DFT results

Mo2 Ru1 Te4 in P-1, no. 2 by DFT-HSE06 => E_form -0.42 eV atom⁻¹
B4 Cr1 Ta1 Ti4 in P3m1, no. 156 by DFT-r2SCAN (remark: doubtful) => E_form -0.18 eV atom⁻¹
La2Pd2ZnCd in P-3m1 by DFT-PBEsol => E_form -0.58 eV atom⁻¹
Pd5InSb in P4/mmm by DFT-HSE06 (remark: doubtful: it includes the strain energy of another functional's geometry) => E_form -0.70 eV atom⁻¹
Ge2 Y1 in P6/mmm, no. 191 by DFT-PBEsol => E_form -0.57 eV atom⁻¹
B3Al3As2Sb4 in P3m1 by DFT-r2SCAN => E_form 0.28 eV atom⁻¹
Re2 S3 Ta2 Te5 in P3m1, no. 156 by PET-OMat-S (machine-learned potential) (remark: doubtful: it includes the strain energy of another functional's geometry) => E_form -0.22 eV atom⁻¹
HfV2NiSi4 in Pm by MACE-MPA-0 (machine-learned potential) => E_form -0.45 eV atom⁻¹
Sr3Pb2O7 in Cmcm by DFT-r2SCAN => E_form -2.13 eV atom⁻¹
Bi2 Ge1 S2 Te2 in Imm2, no. 44 by DFT-r2SCAN => E_form -0.16 eV atom⁻¹
B2 MgLa in Pm-3m by DFT-r2SCAN => E_form -0.13 eV atom⁻¹; vs experiment: formation enthalpy -4.3 kcal/mol (298 K)
La1 Nb1 O6 Si1 in P-31c, no. 163 by TM => E_form -3.03 eV atom⁻¹
RhPtCu2Al2 in Fmm2 by DFT-HSE06 => E_form -0.29 eV atom⁻¹
Ag3 Ga1 Sr4 in Pmm2, no. 25 by DFT (LDA) => E_form -0.35 eV atom⁻¹
Au1 Co2 Hf2 in P4/mbm, no. 127 by AM05 => E_form -0.47 eV atom⁻¹
Ba1 Lu2 O4 in Fd-3m, no. 227 by DFT-r2SCAN => E_form -3.57 eV atom⁻¹
La4Rh4InGa in C2/m by DFT-PBEsol => E_form -0.73 eV atom⁻¹
Al1 Cu1 Sc1 Zn1 in F-43m, no. 216 by r²SCAN+rVV10 => E_form -0.42 eV atom⁻¹
Ta2S5 in C2/c by DFT-PBEsol => E_form -0.77 eV atom⁻¹
C2 Hf3 S2 Ti1 in P-3m1, no. 164, P-3m1 order with 20% unlike pairs by PET-MAD-S 1.6 (machine-learned potential) => E_form -1.51 eV atom⁻¹
Ba5 S6 Sn1 in C2/m, no. 12 by DFT-PBEsol => E_form -1.85 eV atom⁻¹
Nb1 S5 Ta1 in Immm, no. 71 by MACE-MPA-0 (machine-learned potential) => E_form -0.60 eV atom⁻¹
Ag9 Cr2 Ti1 in P4/mmm, no. 123 by optPBE-vdW (remark: doubtful: it includes the strain energy of another functional's geometry) => E_form 0.25 eV atom⁻¹
Hg1 Mg1 Se2 Te2 Zn2 in P1, no. 1 by MACE-MPA-0 (machine-learned potential) => E_form -0.60 eV atom⁻¹
Al1 As6 In5 in Pm, no. 6 by DFT-r2SCAN => E_form -0.42 eV atom⁻¹
S2 Te4 W3 in P3m1, no. 156 by rev-vdW-DF2 => E_form -0.27 eV atom⁻¹
Ni2CuAl4 in R3m by r²SCAN+rVV10 (remark: doubtful: it includes the strain energy of another functional's geometry) => E_form -0.18 eV atom⁻¹
Mo4 Nb3 Ta3 W4 in Amm2, no. 38, Amm2 order with 67% unlike pairs by SOGGA (remark: doubtful: it includes the strain energy of another functional's geometry) => E_form -0.06 eV atom⁻¹
As1 Ga2 P1 in P-3m1, no. 164 by PET-OMat-S (machine-learned potential) => E_form 0.02 eV atom⁻¹
silver copper sulfide (AgCuS) in Cmcm, no. 63 by DFT-r2SCAN => E_form -0.19 eV atom⁻¹
Pb3 S4 Zn1 in Pmm2, no. 25 by DFT-r2SCAN => E_form -0.64 eV atom⁻¹
Pd5AgP in P4/mmm by WC (remark: doubtful: it includes the strain energy of another functional's geometry) => E_form -0.31 eV atom⁻¹